Computed values

1. orthorhombic Pd3Co5 (space group Pmm2): DFT-PBEsol calculated band gap 0.00 eV
2. orthorhombic IrBiTe (space group Pmn2_1): SCAN calculated band gap 0.00 eV
3. ramsdellite-type titanium dioxide, +1.2% uniaxial strain along [001]: HLE17 calculated band gap 2.58 eV; vs expt.: unstrained TiO2 (phase not stated): band gap 3.05 eV (at T above 800 K)
4. CoNiAu2Sn8 (space group Pmmm): N12 calculated band gap 0.00 eV
5. orthorhombic CuHg2GaSe4 (space group Fmm2): DFT-HSE06 calculated band gap 0.49 eV
6. In2Al4As5Sb (space group P3m1): DFT-HSE06 calculated band gap 1.15 eV
7. tetragonal ordered Sn0.2Si0.8 (space group I4_1/amd): TASK calculated band gap 0.65 eV
8. rhombohedral Hf2Al2NbN5 (space group R-3m): HISS calculated band gap 0.00 eV